crystal  space group  system  theory  remark  result
amorphous Ga-Zn oxide (Ga:Zn = 1:2)  -  Ga atom (bonded to 4 O; 3.44 Å from the defect) at an O vacancy (charge 0; the missing O was bonded to 2 Ga and 1 Zn; nearest metals Zn at 1.5 Å, Ga at 1.9 Å, Ga at 2.4 Å, Zn at 3.2 Å and Zn at 3.4 Å)  HSE06 on r²SCAN geometries  such values missed their lab check; a learned potential made the glass; the sign means little, as η is near 1  quadrupole coupling C_Q of ⁷¹Ga -8.5 MHz
the aqueous cleavage of the Si-N bond of Si(NH2)F2-N(SiH3)2 (a cluster model of silicon nitride) by HF with H3PO4  -  3 further explicit waters, etchant at 1 mol/L, its parts already together, associative path  LC-ωPBE-D3(BJ)/SMD//B3LYP-D4  this method missed its lab check; a structure keeps a stray imaginary mode  Gibbs energy of the second intermediate relative to the separated reactants (adduct, 25 °C) -47.3 kJ/mol
a single Pb adatom on monolayer 1T-ZrS2  -  -  rev-vdW-DF2  the same calculation in r2SCAN+rVV10 missed its lab check on barriers  hopping diffusion barrier in the easiest direction 0.381 eV
Be-doped SiGe (F-43m, 7.3×10²⁰ cm⁻³, 3.12% of Ge sites substituted)  -  long-range-ordered alloy, regularly spaced neutral dopants, constrained to the pristine r2SCAN cell, no SO coupling  LAK on r²SCAN geometries  not checked against measurements  number of free holes per dopant 2
fluorinated monoclinic HfO2(-111), with 18.3 F per nm²  -  Mo atom (bonded to 6 F) of intact adsorbed MoF6, coverage 0.76 per nm²  r²SCAN+rVV10  the surface is metastable, as it has a lower form; a bond of the surface opens  shortest bond length Mo-F 1.81 Å; longest bond length Mo-F 1.91 Å; height above the adsorbate-free surface's top heavy atom 1.9 Å
the reaction CH3C(O)O* → CH2C(O)O* + H* on Rh(100)  -  -  RPBE//rev-vdW-DF2  -  activation barrier from the adsorbed reactant 1.11 eV
the reaction CoCp2(g) + Si2H6(g) → CoSi2(s) + 5 C2H2(g) + 3 H2(g)  -  -  ωB97M-V with measured sublimation enthalpies and rev-vdW-DF2's formation energy of the solid  this method missed its lab check  reaction enthalpy at 298 K 6.84 eV
titanium disilicide (TiSi2)  No. 63  missing Ti atom next to interstitial H  RPBE + defect scattering theory  not checked against measurements; another form may be the real one  residual resistivity in the dilute limit (averaged over directions) 76.1 μΩ cm per at.%